First-principles data

NiSi (Pnma), interstitial C, most stable site, C taken from diamond by r²SCAN+rVV10 on rescaled r²SCAN geometries (remark: not checked against measurements) => solution energy (without zero-point energy) 3.17 eV
monoclinic HfO2, nearest-neighbor Ba_Hf–Ta_Hf pair, charge -1, atom: Ta with 7 O at 1.90 to 2.27 Å, part of the defect by PBEsol ΔSCF on r²SCAN geometries (remark: such values missed their lab check, which had only other elements; the frozen core may make Ta's shifts 10 to 20% too large) => core-level Ta 4f binding-energy shift (relative to Ta on Hf's site at charge +1) -0.70 eV
HCOO* on Rh(100), in-plane cell area 1.16 nm² by rev-vdW-DF2 (remark: a forced packing, past saturation) => mean formation energy per adsorbate (11.2 per nm², against H2O(g), CH4(g) and H2(g)) 2.25 eV, mean formation energy per adsorbate (12.0 per nm², against H2O(g), CH4(g) and H2(g)) 2.53 eV
Mo(110)-(2×1)-O (θ = 1/2, 3-fold hollow sites), Si atom (in C8H21N2Si; bonded to H and 2 N, and to O of the surface) of reacted SiH2(NHtBu)2 (split into C8H21N2Si (on O) and H (on Mo)), adsorption density 0.55 nm⁻² by r²SCAN ΔSCF on r²SCAN+rVV10 geometries (remark: not checked against measurements; other products may be lower) => core-level Si 2p3/2 binding-energy shift (relative to Si bonded to 2 H and 2 N in gaseous SiH2(NHtBu)2, after adding the adsorbate-free surface's work function) 0.57 eV, initial-state part of the Si 2p3/2 shift (relative to Si bonded to 2 H and 2 N in gaseous SiH2(NHtBu)2, after adding the adsorbate-free surface's work function) 2.36 eV, final-state (screening) part of the Si 2p3/2 shift (relative to Si bonded to 2 H and 2 N in gaseous SiH2(NHtBu)2, after adding the adsorbate-free surface's work function) -1.79 eV
amorphous phase of In-Ga-Zn-O with 3:2:1 cation stoichiometry, O atom (neighbours Ga at 1.85 Å (which has 4 O), Zn at 1.86 Å (4 O), In at 2.06 Å (5 O); 2.32 Å from the defect) at an O vacancy (charge +2; the missing O was bonded to 1 In, 2 Ga and 1 Zn; nearest metals In at 2.3 Å, Zn at 2.4 Å, Ga at 2.6 Å, Ga at 2.7 Å and Ga at 3.1 Å), broadened by 1 eV, energy scale aligned to the experimental peak of ZnO by r²SCAN with half a core hole (remark: such values missed their lab check; a learned potential made the glass) => onset of the O K-edge absorption (where the cross-section reaches 0.25 Mb) 532.18 eV, centroid of the O K-edge absorption (over 528 to 548 eV) 538.87 eV, peak energy of the O K-edge absorption (1st of 2 peaks) 537.3 eV, peak energy of the O K-edge absorption (2nd of 2 peaks) 543.4 eV
aqueous [Ce(CO3)(H2O)7]⁺, capped square antiprismatic, doublet, ligand bound by 2 O; ligand, in any protonation state: carbonate by ωB97M-V/SMD//B3LYP-D4 with no outer waters => HOMO energy -8.591 eV, LUMO energy (may be a diffuse state) 0.295 eV, continuum solvation energy -572.5 kJ/mol, dipole moment (about the center of mass) 25.17 D
single Cu adatom on the Al(111) surface whose outermost layer is one-quarter Ge by transition-state theory on PBEsol with r²SCAN+rVV10's prefactor (remark: not checked against measurements; the adatom is metastable, as it's lower once it enters or rearranges the surface; the added element's arrangement is assumed; only a scale, as the barrier is under 3 kT) => rate per path of exchange with a surface atom (100 °C) 1.4e+11 s⁻¹, rate per path of exchange with a surface atom (250 °C) 3.3e+11 s⁻¹, rate per path of exchange with a surface atom (400 °C) 5.3e+11 s⁻¹
wurtzite AlN (No. 186), Sb_N, μ_tot(q = +6) = 0 μB, μ_tot(q = +5) = 1 μB by HISS (remark: one charge is never the lowest (negative U); an unsure charge correction) => mass-weighted displacement ΔQ between the charge states (+6/+5) 2.96 amu^½ Å, largest displacement of an atom between the charge states (+6/+5) 0.22 Å
CH3 adsorbed on Al/Sc-terminated Al3Sc(111) precovered with 8.6 Br per nm², 1.16 nm² cell by RPBE//rev-vdW-DF2 (remark: the same calculation in rev-vdW-DF2 missed its lab check on clean surfaces) => adsorption energy (negative if bound) -0.34 eV, change in adsorption energy from the clean surface (positive if weaker) 1.32 eV
OH,H-passivated GaAs(110) (1 OH per outermost Ga, 1 H per outermost As), recoil ejection of Ga(OH) from the surface, one run with Ga(OH) recoiling as a unit at an initial 6.641 eV along the outward normal, bound to the surface by 3 Ga–As bonds, its Ga starting 1.94 Å below the uppermost atom, 1.35 nm² supercell at 0 K by r²SCAN molecular dynamics (remark: may be off, as the trajectory didn't conserve energy well) => rise of the Ga(OH) (at 13.3 fs) 0.50 Å, rise of the Ga(OH) (at 28.3 fs) 1.03 Å, rise of the Ga(OH) (at 44.8 fs) 1.54 Å, rise of the Ga(OH) (at 62.8 fs) 2.01 Å, rise of the Ga(OH) (at 86.8 fs) 2.52 Å, rise of the Ga(OH) (at 118.3 fs) 3.01 Å
PtSi (No. 62), free-standing [001] nanowire (d = 0.95 nm), 28-atom Pt14Si14 repeat unit, axial transport at 300 K by PBEsol + non-self-consistent spin-orbit coupling on rescaled r²SCAN geometries (remark: not checked against measurements; partly reconstructed from the ideal cut) => ballistic conductance (Fermi level shifted by -0.2 eV) 1.35 G₀, ballistic conductance (Fermi level shifted by -0.1 eV) 1.22 G₀, ballistic conductance (Fermi level shifted by +0.1 eV) 2.04 G₀, ballistic conductance (Fermi level shifted by +0.2 eV) 1.85 G₀
bare Ni(111) surface, ordered monolayer of the carboxylic acid C5H10O2 (R-COOH → RCOO* + ½ H2, R = butyl), molecules packed at 3.85 per nm², 1 to a cell by optB88-vdW on rev-vdW-DF2 geometries (remark: not checked against measurements) => reaction energy per molecule (from the uncoated surface and the gas, negative if favourable) -1.36 eV
TiTaN2 (I41/amd), Ag migration by the vacancy mechanism, an ordered alloy, on N's site, paired with a vacancy of N by r2SCAN meta-GGA (remark: this method missed its lab check) => activation energy of diffusion at a fixed vacancy concentration 2.57 eV
single Cu adatom on the Ta(110) surface whose outermost layer is one-quarter Bi by r²SCAN+rVV10 (remark: this method missed its lab check on metal adatoms; the added element's arrangement is assumed; one such structure, met by chance) => adsorption energy from the free atom, once it has entered or rearranged the surface -4.576 eV
monoclinic ZrO2 (No. 14), nearest-neighbor N_O–Y_Zr pair, charge +3, spin 1/2, on the O site with 3 Zr at a mean 2.09 Å, about C1 symmetry, nucleus: Zr with 6 O at 2.07 to 2.20 Å and 1 N at 2.42 Å, 2.42 Å from the atom with the most spin by PBEsol on HSE06 geometries (remark: the isotropic part is numerically unsure by about 3 MHz; the isotropic part lacks core polarization) => isotropic ⁹¹Zr hyperfine coupling a 5.90 MHz
single Nb atom on freestanding pristine monolayer HfSe2 in the 1T phase by rev-vdW-DF2 on r²SCAN+rVV10 geometries (remark: the same calculation in r2SCAN+rVV10 missed its lab check; may not be converged) => binding energy (at its deepest site, against the free atom, positive if bound) 4.94 eV, energy relative to the free atom (at the transition state for passing through) -3.28 eV